an N dangling bond (backed by two Si) near the interface of Si3N4 on the polar faces of GaN (2.7 Å into the amorphous Si3N4 from interface 1, the Ga face, (0001), of GaN against Si3N4, total charge 0, reaction: N• + H2 → N-H + H) was studied in r2SCAN meta-GGA (remark: one path at one site in one model; the released atom ends up bonded, not free; not checked against measurements), where its initial-state energy relative to the isolated neutral dangling bond and gas-phase H2 equals 0.86 eV, its ΔE_TS vs. DB⁰ + H2(g) equals 1.19 eV, its FS energy referenced to the separated reactants, neutral dangling bond and gas-phase H2 equals -0.61 eV and its energy of the separated products relative to the separated reactants equals 0.04 eV.

Within HSE06 (relaxed in HSE06), O_i in a-In-Ga-Zn-O (In:Ga:Zn = 4:2:3) (averaged over sites, E_F = CBM, ½O2 reference) (remark: a learned potential made the glass; not checked against measurements, and a related check on crystals missed) is found to have a formation energy of the defect in the 0 charge state of 0.90 eV, a formation energy of the defect in the -1 charge state of 0.53 eV and a formation energy of the defect in the -2 charge state of -0.72 eV.

Within r2SCAN meta-GGA, CaIrIn4 (space group Pmma, #51) (structure optimized with r2SCAN, axes chosen so that a > c > b) is found to have a Fermi velocity averaged over the Fermi surface of 7.63 ×10⁵ m/s.

planar-constrained hexagonal h-AlN with 8.33% of the cations replaced by In (+3% biaxial strain relative to the wurtzite phase's (0001) plane, one Al44In4N48 SQS cell) was studied in DFT (PBEsol) (remark: not checked against measurements), where its lattice parameter a equals 3.241 Å and its c-axis lattice parameter equals 4.367 Å.

a single Ti adatom on Si(111), with one CH3 on each top Si atom (not reacted with the substrate) was studied in HSE06+D3(BJ)//r2SCAN+rVV10 (remark: the same calculation in r2SCAN+rVV10 missed its lab check; an atom lies within the surface; the program warned about an electronic state), where its binding energy relative to the free atom (positive = bound) equals 2.14 eV.

Within HISS, nitrogen incorporated in place of oxygen in an amorphous Ga-Zn-O network (Ga-to-Zn ratio of 5 to 1) (Ga–O bond distances of 1.83, 1.86 and 1.93 Å at this oxygen site before the defect is introduced) (remark: a learned potential made the glass; not checked against measurements, and a related check on crystals missed; one site in one model; includes a lasting rearrangement of the glass) is found to have a (-1/+1) defect level below the bottom of the conduction band of 1.96 eV and a (-1/+1) defect level above the top of the valence band of 2.39 eV.

Within r2SCAN meta-GGA, H_i migration in rhodium silicide (space group Pnma, #62) (highest saddle point on the [010] migration path, H adjacent to 1 Rh and 2 Si) (remark: rough, from a coarse k-mesh) is found to have a relaxation volume of 2.9 Å^3.

Within HISS + one-dimensional multiphonon theory with HSE06 coupling, Se substituting for O in IGZO (space group P2/m, #10) (ordered-cation cell, O site, neighbours 2 Ga + 2 Zn, d_avg = 2.03 Å, M = 1 μB (q = +1), M = 0 μB (q = 0), metastable at q = 0) (remark: one charge is never the lowest (negative U); other routes probably dominate; depends on where the coupling is taken; such values missed their lab check badly, and real capture can be far faster) is found to have a direct non-radiative multiphonon capture cross-section for electrons at 300 K, defect initially in charge state +1 of 5.7e-21 cm².

Within optB88-vdW//r2SCAN+rVV10, (tert-butyl)phosphine adsorbed on dehydrated amorphous SiO2 with 1.4 free OH groups per nm² and strained, exposed Si atoms (1.45 nm² surface unit cell) (remark: not checked against measurements; one patch of a glass that a learned potential made; the slab has a lower form) is found to have an adsorption energy of the intact molecule, negative when bound of -1.36 eV.

Within RPBE + harmonic transition-state theory, F_i migration in cobalt (space group Fm-3m, #225) (FM, p(F2) = 1 bar, dilute-solution approximation, compound formation neglected) (remark: not checked against measurements) is found to have a base-10 logarithm of the permeability in atoms per meter per second at 100 °C of -8.1, a base-10 logarithm of the permeability in atoms per meter per second at 400 °C of 3.6 and a base-10 logarithm of the permeability in atoms per meter per second at 800 °C of 9.1.

Within r2SCAN+rVV10, one H2 molecule in porous organosilicate glass (SiCOH) with two methyl groups to three Si (modelled as Si27C18O45H54) (at one cell's bottleneck, centred 2.77 Å from the nearest atom of the undisturbed glass, closest contact H to H 2.72 Å) (remark: not checked against measurements; the glass is a bond-switching model; the top is approximate, as no saddle converged) is found to have a permeation activation energy E_P (maximum along the most favorable pathway through the glass, measured from the free gas) of -0.04 eV, an E_TS − E_min for diffusion (TS: highest point of the easiest path through the glass, min: lowest-energy site) of 0.04 eV and a ΔZPE (permeation barrier) of 0.03 eV.

a regular Si-Si bond near the interface of SiO2 on relaxed Si0.25Ge0.75(001) (0.7 Å into the Si0.25Ge0.75 from interface 2, total charge +1, reaction: Si-H-Si → Si-Si + H on a nearby anion) was studied in r2SCAN meta-GGA (remark: one path at one site in one model; not checked against measurements), where its E_a (forward) equals 1.90 eV.

Within r2SCAN+rVV10, the band of the rock of CH3 bonded to N (the highest in wavenumber of 3 such; 3 modes per cell) at the reacting site after the step N-H* + Hf(NMe2)4 → N-Hf(NMe2)3* + HNMe2 on AlN(10-10) slab with a single H adsorbed on every top-layer N and a single NH2 on every top-layer Al (0.9 nm² supercell) (remark: noisy force constants; the product may have lower forms) is found to have a harmonic wavenumber of the lowest mode in the band of 1246 cm⁻¹, a harmonic wavenumber of the highest mode in the band of 1275 cm⁻¹, a vibrational wavenumber (harmonic, probing field normal to the surface) of 1264 cm⁻¹ and a harmonic IR band position for light polarized parallel to the surface of 1259 cm⁻¹.

Within vdW-DF2, N2H4 on an otherwise clean Mo(110) surface (undissociated, 0.89 molecules/nm²) is found to have a shortest interfacial N-Mo bond, adsorbate N to substrate Mo of 2.38 Å.

The reaction Hf(NH2)3* + F* → Hf vacancy + HfF(NH2)3(g) at a top Hf atom (originally bonded to already come out onto the surface, 6.3 Å from its site, and has 6 F) on HfO2(-111) (monoclinic, fluorinated surface, 18.3 F/nm²) (rebuilt surface structure, A_cell = 1.31 nm²) was studied in ωB97M-V//r2SCAN+rVV10 (remark: not checked against measurements; the surface has many rebuilt forms, and lower ones may exist; the surface is metastable, as it has a lower form), where its desorption energy of the etching product equals 4.27 eV.

Within r2SCAN meta-GGA, interstitial C in diamond-cubic Ge (space group Fd-3m) (net spin 1 μB at charge +1 and 0 μB at charge 0) (remark: the spin is unsure; such energies were too low in their lab check) is found to have a vertical PL energy, conduction band electron captured by the defect at q = +1 of 0.18 eV and a vertical optical ionization energy, hole to the valence band, initial charge state +1 of 0.27 eV.

The mean line of the regular O atoms inside the amorphous Al2SiO5 in a stack of Al2SiO5/GaN(0001) interface was studied in r2SCAN ΔSCF on HSE06 geometries (remark: one small model of the interface), where its E_VBM(GaN) − E_CL(O 1s), calibrated to one measured line equals 530.21 eV.

t-Hf0.5Zr0.5O2:Ba (P42/nmc) with 3.12% Ba on the cation sublattice and 1.56% charge-compensating V_O on the O sublattice (stress-free, Zr16Hf15BaO63 SQS supercell, one configuration) was studied in HSE06 hybrid DFT (remark: not checked against measurements; the tetragonal cell is distorted, and is tetragonal only on average), where its theoretical band gap E_g (counting any defect levels) equals 5.67 eV.

SiHCl3 adsorbed on Si0.5Ge0.5(100)-2×1 surface with one hydrogen atom bonded to each end of every dimer (supercell area 1.22 nm², p_gas = 10 Pa) was studied in transition-state theory on r2SCAN+rVV10 (remark: not checked against measurements; one random arrangement of the alloy), where its log10 of the equilibrium fractional coverage by the intact molecule at 250 °C, ignoring reactions equals -9.6.

Within r2SCAN meta-GGA, Mg-doped wurtzite ZnO with Mg on 75% of cation sites (σ = 0, Mg36Zn12O48 SQS (one configuration), lowest path found for P reversal of 48 f.u., no constraint on the path) (remark: not checked against measurements; the path passes a structure below both polar states; its saddle is one of uniform reversal) is found to have a polarisation switching barrier of 15.7 meV per formula unit.

Within HSE06 ΔSCF on r2SCAN+rVV10 geometries, a C atom (bonded to H and 2 C; C-C 1.35 to 1.46 Å; the higher in binding energy of 2 such) of gaseous 1-methylcyclopentadiene (MeCpH) (isolated, in vacuum) is found to have a C 1s binding energy (referenced to the vacuum level, calibrated to one measured line) of 290.20 eV and a C 1s CLS relative to C coordinated to 4 H in an isolated CH4 molecule of -0.65 eV.

an adlayer of NH3 on Si-terminated tetragonal MoSi2(112) (1.24 nm² cell) was studied in RPBE//rev-vdW-DF2 (remark: not checked against measurements), where its mean adsorption energy (per adsorbate, negative for favorable adsorption) at a surface density of 0.8 nm⁻² equals -0.59 eV, its mean adsorption energy (per adsorbate, negative for favorable adsorption) at a surface density of 3.2 nm⁻² equals -0.26 eV and its mean adsorption energy (per adsorbate, negative for favorable adsorption) at a surface density of 4.8 nm⁻² equals -0.11 eV.

The complex formed by an O interstitial defect and an O interstitial defect in β-silicon nitride (charge -1, C1 symmetry, atom: the defect's O with the longer distance to its nearest Si, with 2 Si as neighbours) was studied in r2SCAN meta-GGA, where its on-site IFC along the stiffest principal axis (rest of the lattice fixed) equals 46.1 eV/Å², its on-site force constant along the intermediate principal axis (all other atoms fixed) equals 19.0 eV/Å² and its on-site IFC (softest axis, other atoms fixed) equals 10.9 eV/Å².

A Zn atom (neighbours O at 1.91, 1.93, 1.94 and 2.03 Å; H at 1.76 Å; nearest metal Zn at 2.98 Å; 1.76 Å from the defect) at interstitial H (charge 0; as H on metal; nearest metals Zn at 1.8 Å, Zn at 1.8 Å, Zn at 2.1 Å, Zn at 2.4 Å and Ga at 3.0 Å) in a-InGaZnO (In:Ga:Zn = 1:3:6) was studied in HSE06 on r2SCAN geometries (remark: a learned potential made the glass; the structure isn't a minimum in HSE06; this form is never the stable one in HSE06), where its l = 0 component of the spin population in the atom's PAW augmentation sphere equals -0.011 electrons, its atomic p spin population (PAW sphere) equals -0.011 electrons and its spin-up minus spin-down d occupation in the atom's PAW sphere equals 0.087 electrons.